Ti$_{2}$TaRu$_{4}$Al in R3m, Ta-site Nb (Nb$_{Ta}$), 1 in 4
functional: r²SCAN
ΔE$_{sub}$: 0.34 eV

CoCu$_{5}$Al in I4mm
functional: r²SCAN
volume per atom: 11.8 Å3/atom

CeC$_{2}$, (110) slab, about 10 Å thick, with La for the outermost Ce
functional: PBEsol
work function: 2.71 eV

HfPt$_{2}$S$_{3}$Se$_{3}$ in Cm, ultrathin sheet, 3 layers
functional: r2SCAN+D3(BJ)
remark: doubtful
valence band maximum below the vacuum level: 5.79 eV

Pb$_{4}$O$_{2}$SBr$_{2}$ in C2/m
functional: r2SCAN+rVV10
volume per atom: 25.2 Å3/atom

BeP2 in C2/c, V substituting for P (site 1 of 5), 1 in 16
functional: LDA
remark: doubtful: it includes the strain energy of another functional's geometry
ΔE$_{sub}$: 4.14 eV

HfNb2CN2 in I4mm, (110) surface, 6.7 Å film
functional: PBEsol
work function: 3.03 eV

Hf$_{6}$RhSn$_{2}$ in P$\bar{6}$2m, Hf-site Nb (Nb$_{Hf}$) (13-fold site), 1 in 18
functional: r2SCAN+rVV10
electronic DOS in a window of about ±0.4 eV centered on the Fermi energy: 0.701 states/eV per atom

ilmenite-type CaSnO$_{3}$
functional: PBEsol
E$_{form}$: -2.34 eV/atom

TaV$_{2}$Ru in F$\bar{4}$3m, (110) surface, 4.3 Å film
functional: HSE06
remark: doubtful
electronic DOS in a window of about ±0.2 eV centered on the Fermi energy: 0.677 states/eV per atom

InGa$_{2}$AlS$_{6}$ in C2/c
functional: HSE06
computed lowest direct bandgap: 2.278 eV

Co$_{5}$Si in P4/mmm, (110) surface, 7.3 Å film
functional: PBEsol
mean nearest-neighbour (NN) spacing: 2.303 angstrom
geometric slab thickness excluding atomic radii: 6.005 angstrom
minimum atomic pair distance r$_{min}$: 2.242 angstrom

TaPtAl in F$\bar{4}$3m, (110) surface, 14.9 Å film
functional: PBEsol
work function: 4.38 eV

Ca2Ta2O7 in Fd-3m, Au substituting for Ca, 1 in 8
functional: HSE06
computed largest gap near E$_{F}$: 1.769 eV
computed occupied-unoccupied gap: 1.629 eV
net spin magnetisation per cell: 1 Bohr magnetons
max. atomic spin moment m$_{s}$: 0.623 Bohr magnetons

Ag$_{4}$Al in I4/m, (110) surface, 4.5 Å film
functional: r²SCAN
work function: 3.93 eV

LiSbS in P21/m, (010) surface, 10.9 Å film
functional: HSE06
work function: 4.30 eV

Sr$_{2}$ZnSb$_{2}$ in Ibam, Sb-site Ge (Ge$_{Sb}$), 1 in 12
functional: N12
remark: doubtful: it includes the strain energy of another functional's geometry
ΔE$_{sub}$: 1.25 eV

La$_{4}$Ag$_{2}$As$_{4}$SO in Cm
functional: r²SCAN
volume per atom: 24.3 Å3/atom

LiLa$_{2}$O$_{3}$H in Immm, (010) surface, 9.3 Å film
functional: BLYP
valence band maximum below the vacuum level: 3.55 eV

Ag4CuIn3 in P3m1, (11-20) surface, 4.6 Å film
functional: r²SCAN
remark: doubtful
electronic DOS in a window of about ±0.2 eV centered on the Fermi energy: 0.386 states/eV per atom

AuAlS$_{2}$ in Ibam
functional: revTPSS
harmonic mean of the directional hole effective masses: 0.290 m_0

UN2 in Fm-3m, (111) surface, 12.1 Å film
functional: HSE06
EA: 4.37 eV

SrBi$_{2}$ZrO$_{6}$ in R3
functional: HSE06
volume per atom: 16.1 Å3/atom

chalcopyrite BeGeAs$_{2}$, (110) surface, 3.8 Å film
functional: HSE06
valence band maximum below the vacuum level: 5.80 eV